Task: estimate the r2SCAN+rVV10 result for a C atom (in CH3; bonded to 3 H, and to 3 Co of the surface) of the adsorbed product of the step NMe2* → NMe* + CH3* (earlier: NMe2 is adsorbed alone) on pristine Co(0001) (surface coverage 1.19 nm⁻²) (remark: the product may have lower forms).
Answer: length of the C–H bond 1.11 Å, closest C–Co contact distance to the surface 2.15 Å, d_max(C–Co_surf) 2.18 Å and Δz above the uppermost heavy atom of the adsorbate-free surface 1.7 Å

Task: estimate the r²SCAN result for monoclinic β-Ga2O3 (C2/m) with 5.56% of the O atoms replaced by Se (3.2×10²¹ cm⁻³) (neutral dopant superlattice, 3 Ga nearest neighbors, 1 of them tetrahedrally coordinated, lattice fixed at the undoped r2SCAN value, without SOC) (remark: not checked against measurements).
Answer: number of free carriers each dopant contributes to the host bands 0.00